According to r2SCAN+rVV10, a top Zr atom (originally bonded to 6 F) carrying 3 CH3 (the surface has 3 F fewer) on beta-ZrF₄ (100) (A = 1.54 nm² per surface cell) has a Bader charge of the Zr atom of 2.55 e, a total Bader charge of the ligands of -1.52 e, an outward displacement of the Zr atom of 0.16 Å, a length of the Zr atom's shortest bond to the surface of 2.12 Å and a number of the Zr atom's remaining bonds to the surface of 4. At the r2SCAN+rVV10 level, a top Zr atom (originally bonded to 6 F) carrying 2 THF on beta-ZrF₄ (100) (A = 1.54 nm² per surface cell) shows a Bader charge of the Zr atom of 2.88 e, a total Bader charge of the ligands of 0.23 e, an outward displacement of the Zr atom of 0.17 Å, a length of the Zr atom's shortest bond to the surface of 2.08 Å and a number of the Zr atom's remaining bonds to the surface of 5.